Computed values

We ran HSE06+BSE on Cs3SbF6 in R3 (on the lattice of Rb3SbF6) and found that its binding energy E_b of the lowest-energy direct exciton is 1.645 eV, its lowest bright exciton energy is 4.355 eV and its refractive index n at 589 nm with electron-hole interaction is 1.733.
We ran G0W0+BSE on alpha-sodium carbonate (-1% biaxial strain in the (0001) plane) and found that its binding energy E_b of the lowest-energy direct exciton is 1.883 eV and its refractive index n at 589 nm with electron-hole interaction is 1.562. Measurements on unstrained Na2CO3 (C2/m) find a refractive index of 1.5 (powder).